Compound & Space group & Functional & Density of states within about 0.2 eV of the Fermi level [states/eV per atom] \\
\hline
Ga$_4$Zr$_3$Hf & Cm, no. 8 & SG4 & 0.574 \\